Computed values

Compound, System, Method, Remark, Result
gas-phase dissociative electron attachment e⁻ + SeCl(OSiMe3) → SeCl⁻ + OSiMe3, -, PBE0-D3(BJ)//ωB97X-D3(BJ), not checked against measurements, thermochemical threshold energy at 0 K 0.42 eV
INT2 for Si–O cleavage by H3PO4 in the SiO2 cluster model SiF3-OSiH3 in aqueous solution, "1 further explicit water, etchant at 1 mol/L, associative path; at this point: adduct", B3LYP-D4/C-PCM, -, Si-O distance (bond to the leaving group) 1.739 Å